First-principles data

| Crystal | Symmetry | Functional | Result |
|---|---|---|---|
| Ba3LaIn4 | P4/mmm | DFT-r2SCAN | net magnetic moment 0.00 μB per atom |
| Pd2Ag4Au3 | C2/m | DFT-r2SCAN | mean interband ε2 from 800 to 2500 nm 27 |
| HfCo4Zn | F-43m | DFT-r2SCAN | site moments (Hf) -0.33 μB; site moments (Co) 1.67 μB; site moments (Zn) -0.04 μB |
| YPt$_2$B$_2$ | No. 15 | DFT-r2SCAN | states at the Fermi level 0.40 per eV per atom |
| Ta3AlC | Cmcm | DFT-r2SCAN | electrons per atom (filled shells, Ta 5d) 4.0; band centre from the Fermi level (filled shells, Ta 5d) -2.90 eV; electrons per atom (filled shells, Al 3p) 2.4; band centre from the Fermi level (filled shells, Al 3p) -3.20 eV; electrons per atom (filled shells, C 2p) 3.3; band centre from the Fermi level (filled shells, C 2p) -4.83 eV |
| cubic perovskite AgZnF$_3$ | - | DFT-r2SCAN | mean electron effective mass 0.44 electron masses |
| Ba3Ti2TaO9 | P-3m1 | r2SCAN+U | mean Bader basin volume (Ba) 20.7 Å³; mean Bader basin volume (Ti) 7.4 Å³; mean Bader basin volume (Ta) 9.0 Å³; mean Bader basin volume (O) 12.5 Å³ |
| Ca$_7$RhN$_6$ | No. 72 | DFT-r2SCAN | electron density of states mass 8.7 m_e; effective density of conduction states at 300 K 6.5e+20 per cm³; distance to the next conduction band of its spin 0.00 eV; hole mass 3.9 m_e; hole density of states mass 8.4 m_e; effective density of valence states at 300 K 6.1e+20 per cm³ |
| Ni$_3$Zn$_2$Ga | No. 123 | DFT-r2SCAN | colour CIELAB (L*) 78; colour CIELAB (a*) 1; colour CIELAB (b*) 17; colour CIELAB (C*) 17 |
| La$_3$As$_5$O$_{12}$ | No. 217 | DFT-r2SCAN | electrons per atom (filled shells, La 5d) 1.1; band centre from the valence band top (filled shells, La 5d) -3.62 eV; electrons per atom (filled shells, La 4f) 0.2; band centre from the valence band top (filled shells, La 4f) -2.69 eV; electrons per atom (filled shells, As 4s) 1.4; band centre from the valence band top (filled shells, As 4s) -7.28 eV |
| Ag$_2$Ga$_2$Bi | No. 127 | DFT-r2SCAN | formation energy 0.17 eV per atom |
| Li$_4$Co$_3$Sn$_3$Sb$_2$O$_{16}$ | No. 8 | r2SCAN+U | largest spin moment within a sphere 2.58 μB |
| SrCa$_2$AsN | No. 123 | DFT-r2SCAN | nearest neighbours (Ca–N) 2.38 Å; nearest neighbours (Sr–N) 2.53 Å; nearest neighbours (Sr–As) 3.37 Å |
| Ca$_3$AgAu$_6$Ge$_4$ | No. 44 | DFT-r2SCAN | plasma frequency 3.62 eV; rms Fermi velocity 5.73 ×10⁵ m/s; resistivity times mean free path 23.7 ×10⁻¹⁶ Ω m²; lowest plasma frequency 2.79 eV; highest plasma frequency 4.75 eV; resistivity times mean free path along best axis 13.9 ×10⁻¹⁶ Ω m² |
| Ti3NbSn2 | P-3m1 | DFT-r2SCAN | shear modulus 57.1 GPa; Young's modulus 149 GPa; Poisson ratio 0.31; density 7.21 g/cm³; hydrostatic bulk modulus 127 GPa; universal anisotropy index 0.33 |
| C2H3N | P21/c | r2SCAN+rVV10 | mean Bader charge (C) 0.50 e; mean Bader charge (H) 0.11 e; mean Bader charge (N) -1.35 e |
| Ni14ZnSn | P4/mmm | DFT-r2SCAN | volume 11.2 Å³ per atom |
| TiAgAl$_6$ | No. 187 | DFT-r2SCAN | mean Bader basin volume (Ti) 12.3 Å³; mean Bader basin volume (Ag) 21.3 Å³; mean Bader basin volume (Al) 16.1 Å³ |
| Y$_4$CoZn$_3$ | No. 123 | DFT-r2SCAN | electrons per atom (filled shells, Y 4d) 2.5; band centre from the Fermi level (filled shells, Y 4d) -1.70 eV; electrons per atom (filled shells, Co 3d) 7.8; band centre from the Fermi level (filled shells, Co 3d) -1.84 eV; electrons per atom (filled shells, Zn 3d) 9.9; band centre from the Fermi level (filled shells, Zn 3d) -7.20 eV |
| BaPb$_2$P$_2$ | No. 166 | r2SCAN+rVV10 | electron density of states mass 0.19 m_e; effective density of conduction states at 300 K 2.1e+18 per cm³; distance to the next conduction band 1.60 eV; hole mass 0.28 m_e; hole mass within layers 0.28 m_e; hole density of states mass 0.25 m_e |
| Nb$_2$Ni$_3$Ge | No. 194 | DFT-r2SCAN | quadrupole coupling size (Ni) 2.08 MHz; highest NQR line (Ni) 1.15 MHz; field gradient Vzz (Ge) -1.09 ×10²¹ V/m²; field gradient's asymmetry (Ge) 0.00; quadrupole coupling size (Ge) 5.19 MHz; highest NQR line (Ge) 0.864 MHz |
| Sc$_3$MgZr$_4$ | No. 2 | DFT-r2SCAN | unscreened plasma energy of free electrons 2.06 eV; least unscreened plasma energy over polarisations 1.77 eV; lowest plasmon 14.22 eV; plasmonic quality −ε1/ε2 at 633 nm 0.08; sunlight absorbed by an opaque piece 40 %; daylight through a 10 nm film 22 % |
| Y$_3$Mg$_2$TiS$_8$ | No. 166 | DFT-r2SCAN | field gradient Vzz (Y) 1.77 ×10²¹ V/m²; field gradient's asymmetry (Y) 0.85; field gradient Vzz (Mg) 0.17 ×10²¹ V/m²; field gradient's asymmetry (Mg) 0.00; quadrupole coupling size (Mg) 0.820 MHz; highest NQR line (Mg) 0.246 MHz |
| CoTi$_3$S$_6$ | No. 163 | DFT-r2SCAN | field gradient Vzz (Co) 2.06 ×10²¹ V/m²; field gradient's asymmetry (Co) 0.15; quadrupole coupling size (Co) 20.9 MHz; highest NQR line (Co) 4.48 MHz; field gradient Vzz (S) 2.89 ×10²¹ V/m²; field gradient's asymmetry (S) 0.22 |